{"compound": "amorphous SiO2 with 4.1 OH per nm²", "system": "reaction C2H3O2* + H2 → AcOH + H* at a full inhibitor layer of acetic acid (bound by AcOH + OH* → C2H3O2* + H2O; 3.4 per nm²), 1.45 nm² cell, gas at 10 Pa", "method": "transition-state theory on r²SCAN+rVV10", "remark": "this method missed its lab check on layers' densities and losses; one patch of a glass that a learned potential made; the slab has a lower form", "Arrhenius activation energy at 250 °C, relative to the adsorbed state [eV]": 1.68, "lg(A/s⁻¹) for the forward reaction of the adsorbed reactant, T = 250 °C": 10.0, "log10 k_fwd (k_fwd in s⁻¹, adsorbed reactant) at 250 °C": -6.2, "log10 of the reverse rate constant in s⁻¹ at 250 °C": 3.6, "Ea,des of the gaseous product at 250 °C (Arrhenius) [eV]": 0.38, "log10(ν_des / s⁻¹) of the gaseous product at 250 °C": 16.2}
{"compound": "HF-assisted hydrolysis of the Si–N bond in the silicon nitride cluster model SiF3-N(SiH3)2 in aqueous solution", "system": "3 further explicit waters, etchant at 1 mol/L, associative path", "method": "ωB97M-V/C-PCM//B3LYP-D4", "remark": "this method missed its lab check; a structure keeps a stray imaginary mode; ωB97M-V's Si-N barriers are far below those from measured etch rates", "Gibbs free energy barrier at 25 °C (largest rise from the reactants or any preceding minimum) [kJ/mol]": 69.9, "log10 of the reaction rate per bond in 1/s from the Eyring equation at 25 °C with 1 M etchant": 0.5}
{"compound": "Rh", "space_group": "Fm-3m, cubic", "system": "vacancy-assisted molybdenum migration, on Rh's site, paired with a vacancy of Rh", "method": "DFT (r2SCAN)", "Bader charge on Mo in the most stable configuration [e]": 1.08, "local magnetic moment on Mo in the most stable configuration [μB]": 0.0, "relaxation volume in the lowest-energy state [Å3]": -3.5, "shortest Mo-Rh distance in the lowest-energy state [Å]": 2.62}
{"compound": "isolated system of one neutral magnesium atom and one neutral tungsten atom", "system": "lowest electronic state found, relative to the separate atoms", "method": "scalar-relativistic CCSD(T)", "remark": "not checked against measurements; lacks spin-orbit coupling, which matters here", "interaction energy at a separation of 1.6 Å [eV]": 10.97, "interaction energy at a separation of 1.8 Å [eV]": 5.365, "interaction energy at a separation of 2 Å [eV]": 2.209, "interaction energy at a separation of 2.2 Å [eV]": 0.519, "interaction energy at a separation of 2.4 Å [eV]": -0.299, "interaction energy at a separation of 2.6 Å [eV]": -0.615}
{"compound": "amorphous InGaZnO4 (cooled at 3 K/ps)", "system": "hydroxyl's O at interstitial H (charge +1)", "method": "LAK with a full core hole on r²SCAN geometries", "remark": "such values missed their lab check; a learned potential made the glass; most sites include a lasting rearrangement of the glass", "highest O K-edge XAS centroid among 15 sites (528–548 eV window, 1 eV broadening, aligned to the experimental peak of ZnO) [eV]": 539.67, "1-sigma spread of the intensity-weighted mean energy of the O K-edge absorption over 15 sites [eV]": 0.25, "average defect-induced shift in the oxygen K-edge absorption onset over 15 sites, each referenced to the same atom without the defect [eV]": 1.88, "change in onset energy of an atom's O K-edge absorption on introducing the defect, lowest of 15 sites [eV]": 1.41, "shift in the O K-edge onset energy relative to the same atom in the defect-free structure, highest value among 15 sites [eV]": 2.48, "1σ spread in the O K-edge onset shift across 15 sites [eV]": 0.32}
{"compound": "atomic N adsorbed on N/Ti-terminated TiN(100)", "method": "rev-vdW-DF2", "remark": "this method missed its lab check", "ΔE_form (ref. NH3(g) and H2(g)) [eV]": 1.85}
{"compound": "hydrogen-terminated silicon (100)-(2×1) with one hydrogen atom at each end of every dimer", "system": "band of the antisymmetric deformation of CH3 bonded to C (mixed with the scissor of CH2 bonded to C and N; antisymmetric deformation of CH3 bonded to N; 7 modes per cell) at the reacting site after the step Si-H* + Hf(NEtMe)4 → Si-Hf(NEtMe)3* + HNEtMe, 1.2 nm² cell", "method": "r²SCAN+rVV10", "remark": "the product may have lower forms", "ω_harm (intensity-weighted mean) [cm⁻¹]": 1471, "harmonic wavenumber ν̃ of the deuterated analogue (D instead of H) [cm⁻¹]": 1059}
{"compound": "MgIn3", "space_group": "Pm-3m, cubic", "method": "DFT (r2SCAN)", "remark": "not checked against measurements", "relative Fermi surface area of closed electron-like pockets [%]": 69, "fraction of the total Fermi surface area in closed hole pockets [%]": 31}